compound & space group & system & functional & remark & result \\
\hline
a-InGaZnO (In:Ga:Zn = 2:3:1) & - & O atom (of those within 4 Å) whose 1s level changes most at an O vacancy (charge +2) & HSE06 ΔSCF on r2SCAN geometries & not checked against measurements; a learned potential made the glass; without the cell's charged background, about 0.2 eV higher per unit of positive charge; some sites include a lasting rearrangement of the glass & avg. ΔBE(O 1s) (7 sites, vs. mean O BE of the defect-free film) 0.21 eV; ΔBE(O 1s) relative to the O mean in the defect-free film (min of 7 sites) -0.42 eV; O 1s core-level binding energy shift relative to the O average in the defect-free film (maximum over 7 sites) 0.83 eV \\
amorphous SiO2 with 4.1 OH per nm² & - & etch step (*O)2Si(OH)2 + H3PO4(g) → (*O)Si(OH)2(OPO(OH)2) + *OH (H3PO4 breaking the Si-O back bond; once the site has reacted with 1 H2O), at the Si that starts bonded to O at 1.61, O at 1.63, O at 1.63 and O at 1.63 Å, whose 1.63 Å bond breaks, 1.45 nm² cell & HSE06-D3(BJ)//r2SCAN+rVV10 with a ωB97M-V cluster correction & r2SCAN+rVV10 missed its lab check on barriers; a higher saddle may lie on the way; one patch of a glass that a learned potential made; one site of one small amorphous model; the surface is metastable, as it has a lower form & barrier height ΔE‡ above the adsorbed pre-reaction complex 1.19 eV; barrier height relative to the separated reactants -0.25 eV; reverse activation energy 0.68 eV \\
formation of MoO2(SiCl2F)F from MoO2F2 and SiCl2 via gas-phase insertion & - & - & ωB97M-V//ωB97X-D3(BJ) & this method missed its lab check on transition metals' reaction enthalpies; a species has a lower, rearranged form & enthalpy change of the reaction at 298 K -152.3 kJ mol⁻¹; free enthalpy of reaction ΔrG at 100 °C and 1 bar -92.1 kJ mol⁻¹; free enthalpy of reaction ΔrG at 200 °C and 1 bar -74.8 kJ mol⁻¹; free enthalpy of reaction ΔrG at 300 °C and 1 bar -57.6 kJ mol⁻¹; free enthalpy of reaction ΔrG at 400 °C and 1 bar -40.3 kJ mol⁻¹ \\
reactant complex of the gas-phase abstraction Co(tmeda)Cl2 + H → Co(CH3N(CH2)CH2CH2N(CH3)CH3)Cl2 + H2 & - & triplet; tmeda: tetramethylethylenediamine & ωB97X-D3(BJ) & - & S − ΣS(free reactants) at 298 K, 1 bar -115.2 J/(mol K); Co–H distance for the extra bond between the two reactants 1.45 Å; Mayer bond order (MBO) of the additional Co–H bond linking the reactants 0.80; Hirshfeld partial charge summed over the first reactant's atoms 0.01 e; Nα − Nβ on the first reactant fragment 2.17 \\
alpha-Al2O3 & R-3c & interstitial sulfur (S(i)) diffusion, path: the lowest for long-range travel, charge +2 & DFT-r2SCAN & not checked against measurements & activation energy for migration 2.30 eV \\
ZnGaInO4 & P2/m & indium self-interstitial (In(i)), Ga and Zn ordered in rows, charge +3, on the In site with 6 O at 2.17 to 2.23 Å, atom: Zn with 4 O at 1.92 to 2.03 Å, 1 Zn at 2.36 Å and 1 In at 2.90 Å, part of the defect & PBEsol ΔSCF on r2SCAN geometries & such values missed their lab check, which had only other elements & Zn 2p core-level shift (CLS) referenced to the ideal bulk crystal 1.49 eV \\
bare Ru(0001) & - & reaction [C4H9S]* + AlCl3 → Cl* + [C4H9S]AlCl2 at a full inhibitor layer of butanethiol (bound by BuSH → C4H9S* + ½ H2; 5.7 per nm²), 1.57 nm² cell, gas at 10 Pa & transition-state theory on rev-vdW-DF2//r2SCAN+rVV10 & not checked against measurements; from a constrained structure, not a true saddle; the top may be a constrained point on the way into the layer; with estimated vibrations & kB T² d ln k/dT for the reaction from the adsorbed state at 250 °C 2.18 eV; log10 k_fwd (k_fwd in s⁻¹, adsorbed reactant) at 250 °C -7.5; common logarithm of the rate coefficient for the reverse process (per second) at 250 °C 5.0; log10 γ (γ = reaction probability per collision) at 250 °C -21.4 \\
the aqueous cleavage of the Si-O bond of Si(OH)3-OSi(OH)3 (a cluster model of SiO2) by acid hydrolysis with H3O⁺ & - & 2 further explicit waters, etchant at 1 mol/L, associative path & ωB97M-V/SMD//B3LYP-D4 & this method missed its lab check; probably too high, as the hydronium must stay beside the bond & contribution of the gas-phase electronic energy to Δ‡G at T = 25 °C -62.4 kJ mol⁻¹; continuum solvation contribution to ΔG‡ at 25 °C 84.4 kJ mol⁻¹; zero-point vibrational energy (ZPVE) contribution to the Gibbs energy of activation at 25 °C 8.2 kJ mol⁻¹; thermal enthalpy term ΔH‡_therm of the Gibbs energy of activation at 25 °C -1.8 kJ mol⁻¹; contribution of the entropy of activation to ΔG‡ at 25 °C (−TΔS‡) 53.8 kJ mol⁻¹ \\
free-standing (111) slab of polar orthorhombic (Pca21) HfO2 with 5 cation layers & - & polar axis along c, 1×2 cell, OH⁻ added to the positive face and H⁺ to the negative face, 3 of each per 90 Å² cell & LDA on r2SCAN+rVV10 geometries & not checked against measurements & bulk energy of the parent phase with respect to monoclinic P21/c bulk 48.6 meV per cation \\
a-InGaZnO (In:Ga:Zn = 5:1:3) & - & Ga atom (bonded to 4 O; 3.91 Å from the defect) at interstitial H (charge -1; as H on metal; nearest metals Zn at 1.7 Å, Zn at 1.8 Å, Zn at 1.9 Å, In at 3.3 Å and In at 3.3 Å) & DFT-r2SCAN & such values missed their lab check; a learned potential made the glass; usually not the lowest form at this charge & NQCC C_Q for Ga-71 11.4 MHz; EFG asymmetry parameter η 0.84 \\
otherwise hydrogen-covered silicon (001)-(2×1) surface & - & reaction B2H6(g) → BH3* + BH3(g) (dissociative adsorption; one BH3 stays on the Si atom) at the two atoms of one dimer (bare Si and bare Sb), cell cross-section 2.36 nm² parallel to the surface & r2SCAN+rVV10 & not checked against measurements; other bonds change too; the surface rearranged as it relaxed & energy change on going from the separated reactants to the separated products 1.19 eV \\
Cl-transfer step from adsorbed SiHCl3 to the Mo(110) surface, SiHCl3* → SiHCl2* + Cl* & - & - & optB88-vdW//rev-vdW-DF2 & not checked against measurements & ΔrE for separately adsorbed species -2.72 eV \\
bare Cu(111) versus amorphous HfO2 with 6.7 OH per nm² & - & initial uptake of HfI4 after the inhibitor bis(dimethylamino)dimethylsilane (100 Pa; a full layer wherever it stays), precursor at 10 Pa & transition-state theory on optB88-vdW//r2SCAN+rVV10 (no better than guessing on published processes) & r2SCAN+rVV10 missed its lab check on sticking probabilities; first steps on ideal surfaces, not a film's selectivity; one patch of a glass that a learned potential made; this approach missed its lab check on selectivity; uptake on Cu(111) may be too high; uptake on HfO2 may be too high & base-10 logarithm of the uptake rate on Cu(111) relative to HfO2 at 150 °C 0.0; base-10 logarithm of the uptake rate on Cu(111) relative to HfO2 at 250 °C 0.0; base-10 logarithm of the uptake rate on Cu(111) relative to HfO2 at 350 °C -0.7 \\
amorphous In-Zn mixed oxide with a molar In-to-Zn ratio of 1:3 & - & Zn atom (bonded to 5 O; 3.76 Å from the defect) at an O vacancy (charge +2; the missing O was bonded to 2 In and 2 Zn; nearest metals In at 1.6 Å, Zn at 2.8 Å, In at 2.8 Å, Zn at 3.2 Å and Zn at 3.2 Å) & DFT-r2SCAN & not checked against measurements; a learned potential made the glass; includes a lasting rearrangement of the glass; without the cell's charged background, about 0.2 eV higher per unit of positive charge; with the core hole its sign may differ & ΔEB(Zn 1s, initial state) with respect to the pristine-film Zn average 0.50 eV; initial-state chemical shift of the Zn 1s XPS binding energy from the same atom's defect-free value 0.26 eV \\
zinc-blende GeSi & F-43m & Ga on Ge's site, ordered model, charge -1, no free-carrier scattering, 1e20 defects/cm³ & r2SCAN + T-matrix and Boltzmann transport & this method missed its lab check on dopants that give free carriers; the real, disordered material conducts heat much less well & average phonon-defect scattering rate at 0.5 THz due to the mass difference only 1.6e-05 ns⁻¹; average phonon-defect scattering rate at 1 THz due to the mass difference only 0.00027 ns⁻¹; average phonon-defect scattering rate at 1.5 THz due to the mass difference only 0.0016 ns⁻¹; average phonon-defect scattering rate at 2 THz due to the mass difference only 0.0069 ns⁻¹; average phonon-defect scattering rate at 3 THz due to the mass difference only 0.11 ns⁻¹; average phonon-defect scattering rate at 4 THz due to the mass difference only 0.18 ns⁻¹ \\
one Ru atom on free-standing monolayer h-BN with a four-atom hole (one N and its three neighbours) & - & where it lands, in a periodic sheet of 68 atoms & r2SCAN+rVV10 & - & highest occupied eigenvalue aligned to the electrostatic vacuum potential on the atom's side -5.90 eV; lowest unoccupied level relative to vacuum on the atom side -5.42 eV \\
titanium at the coincidence-site-lattice interface between rhodium (111) and titanium-terminated TiN(111) & - & 1.00 nm² of interface per solute atom, surface cell ratio 16:13, relative rotation 13.9°, residual TiN strain -0.4% / -0.4% & DFT-r2SCAN & not checked against measurements; an idealized interface, with no sites tried inside the TiN; the conductor would break within itself first & free-surface segregation energy of a substitutional solute in bulk rhodium, segregated to the TiN fracture surface (negative if bound) 3.15 eV \\
gas-phase reaction TiF4(NCMe) → TiF4 + MeCN & - & NCMe: acetonitrile & r2SCAN-D4//PBE0-D3(BJ) & not checked against measurements & bond dissociation enthalpy at 298 K 49.2 kJ mol⁻¹ \\
a-InGaZnO (In:Ga:Zn = 2:1:1) & - & O atom (bonded to 3 In and 1 Zn; 2.50 Å from the defect) at interstitial H (charge -1; as H on metal; nearest metals In at 1.8 Å, Zn at 2.0 Å, In at 2.8 Å, In at 2.9 Å and Ga at 2.9 Å) & LAK on r2SCAN geometries & such values missed their lab check; a learned potential made the glass; usually not the lowest form at this charge & electric quadrupole coupling constant C_Q of the O-17 nucleus -2.48 MHz \\
GaN & - & rhodium-on-gallium substitution (Rh(Ga)) & DFT-r2SCAN & - & nearest-neighbour distance dNN of Rh (neighbour: N), charge +2 1.93 Å; off-center distance of the Rh dopant, charge state +2 0.06 Å; nearest-neighbour distance dNN of Rh (neighbour: N), charge +1 1.98 Å; off-center distance of the Rh dopant, charge state +1 0.09 Å; nearest-neighbour distance dNN of Rh (neighbour: N), charge 0 2.04 Å; off-center distance of the Rh dopant, charge state 0 0.03 Å \\
added nitrogen atom in amorphous W2N & - & gas-phase N2 in equilibrium with the half-filled most stable site, ideal-gas approximation, mean over simulation cells & RPBE on rescaled r2SCAN geometries & not checked against measurements; the glass itself settled at a site, which makes this unsure; a learned potential made the glass & lg(p_gas/bar) at 25 °C -20.7; lg(p_gas/bar) at 100 °C -14.7; lg(p_gas/bar) at 400 °C -4.1 \\
polar orthorhombic (Pca21) Hf0.5Zr0.5O2 with Ba on 3.12% of the cation sites and compensating vacancies on 1.56% of the O sites & - & (001) film at 0% biaxial strain, one quasi-random Zr16Hf15BaO63 cell, single domain, axis 1 the long one and 3 along the polarization as counted from fluorite & DFT-r2SCAN & not checked against measurements & elastic stiffness constant C11 348 GPa; elastic stiffness constant C22 364 GPa; elastic stiffness constant C33 369 GPa; elastic stiffness constant C23 119 GPa; elastic stiffness constant C13 101 GPa; elastic stiffness constant C12 129 GPa \\
bare NiAl(110) & - & N atom (bonded to H and 2 C, and to Al of the surface) of intact adsorbed HNEtMe, coverage 1.08 per nm² & RPBE ΔSCF on r2SCAN+rVV10 geometries & its lab check passed, but had no case like this & N 1s binding energy (referenced to the Fermi level, calibrated to one measured line) 400.20 eV \\
Si & Fd-3m & ordered alloy with Ge on 1 of 16 Si sites, neutral Si15Ge cell of symmetry F-43m, in tension along [111], other stresses relaxed & DFT-r2SCAN & - & tensile stress (true) at 15% extension 20.2 GPa; tensile stress (true) at 17.5% extension 20.9 GPa; tensile stress (true) at 20% extension 20.9 GPa; tensile stress (true) at 22.5% extension 20.0 GPa \\
gaseous TiClBr2 & - & name: dibromochlorotitanium & r2SCAN-D4//ωB97X-D3(BJ) & - & vertical ionization energy 8.64 eV \\
Si substituting for Co at the coincidence interface of B20 CoSi(001) with TiN(001) & - & interface supercell with 4:9 surface cells, twist 0°, TiN strain components -2.4% and -2.4%, 1 antisite atom per 0.77 nm² & DFT-r2SCAN & not checked against measurements; an idealized interface, with no sites tried inside the TiN; the host has moments that may be an artifact; the interface was relaxed in a higher electronic state & antisite free-surface segregation energy, CoSi fracture surface vs bulk CoSi substitutional site (negative if favourable) -2.40 eV \\
single Ir adatom at a B-type step on Ir(111) with W in every other edge site & - & - & transition-state theory on r2SCAN+rVV10 & this method missed its lab check on barriers; the added element's arrangement is assumed; the prefactor is assumed, and may be tenfold off & exchange-mediated step-descent rate per path, 25 °C 0.28 s⁻¹; exchange-mediated step-descent rate per path, 100 °C 110 s⁻¹; exchange-mediated step-descent rate per path, 250 °C 110000 s⁻¹; exchange-mediated step-descent rate per path, 400 °C 4.8e+06 s⁻¹ \\
a-InGaZnO (In:Ga:Zn = 2:2:1) & - & O atom (bonded to 3 In and 1 Zn at 1.98 to 2.19 Å), quenched sample no. 7, free of defects & HSE06 on r2SCAN geometries & such values missed their lab check; a learned potential made the glass & electric quadrupole coupling constant C_Q of the O-17 nucleus -2.10 MHz \\
TiN & Fm-3m & (110) equi-biaxial tensile straining with free Poisson relaxation perpendicular to the plane & DFT-PBEsol & past the first instability in r2SCAN & mean in-plane true stress σ∥ (biaxial ε = 22%) 60.6 GPa; mean in-plane true stress σ∥ (biaxial ε = 24%) 60.3 GPa; mean in-plane true stress σ∥ (biaxial ε = 26%) 59.6 GPa; mean in-plane true stress σ∥ (biaxial ε = 28%) 58.7 GPa \\
Cl atom transfer from adsorbed SiCl2F2 to the Si-terminated TaSi2(10-12) surface, leaving SiClF2* & - & - & rev-vdW-DF2 & this method missed its lab check & reaction barrier measured from the adsorbed reactant 0.65 eV; Ea,app (from the gas-phase reactant) 0.32 eV \\
Cu2O(100) with 5.6 bridging OH per nm² (a model of copper's native oxide) & - & reaction C3H9OSi* + H2O → C3H10OSi + OH* at a full inhibitor layer of (dimethylamino)trimethylsilane (bound by SiMe3(NMe2) + H* → SiC3H9* + C2H7N; 2.8 per nm²), 1.43 nm² cell & rev-vdW-DF2//r2SCAN+rVV10 & r2SCAN+rVV10 missed its lab check on layers' densities and losses; the gaseous product is hardly bound there & E(adsorbed products) − E(separated reactants) 0.45 eV \\
isolated AlN(11-20) slab of 10 cation planes built from the P6_3mc wurtzite phase & - & HCl coverage of 1 per 27 Å² on each side & r2SCAN+rVV10 & not checked against measurements; sensitive to the arrangement of H; the k-mesh can miss a band edge & ionization energy averaged over both surfaces 7.07 eV; mean of the top- and bottom-surface EAs 3.62 eV; calculated VBM–CBM gap (counting any surface states) 3.45 eV \\